DFT results

crystal	case	theory	remark	result
vacuum-separated HfO₂ (101) slab containing 8 cation planes and constructed from the non-centrosymmetric orthorhombic structure (space group Pca2_1)	[001] polar axis, oxygen replaced with nitrogen on the positive face and with fluorine on the negative, 1 per face per 36 Å² cell	PBEsol on r2SCAN+rVV10 geometries	not checked against measurements	surface energy per unit area (mean of both faces, relative to the crystal and free HF and NH3 and H2O at 0 K) 1.9 J m-2; energy relative to the bulk monoclinic (P21/c) phase and free HF and NH3 and H2O at 0 K 585.8 meV per cation; bulk energy of the parent phase with respect to monoclinic P21/c bulk 60.0 meV per cation; energy change from the bare film (per pair of charges put on the faces, taking up HF and NH3 and giving off H2O, negative if favorable) -0.537 eV; vacuum level difference between the polar faces (positive minus negative) -0.71 eV
vacuum-separated ZrO₂ (001) slab containing 6 cation planes and constructed from the non-centrosymmetric orthorhombic structure (space group Pca2_1)	P ∥ c, 4 H₂O(ads) per face and 1 H⁺ transferred (+ face → − face) per 27 Å² cell	r2SCAN on r2SCAN+rVV10 geometries	not checked against measurements	surface energy per unit area (mean of both faces, relative to the crystal and free H2O at 0 K) -1.0 J m-2; relative energy (references: bulk monoclinic P21/c and free H₂O, 0 K) -219.6 meV per cation; bulk energy of the parent phase with respect to monoclinic P21/c bulk 50.0 meV per cation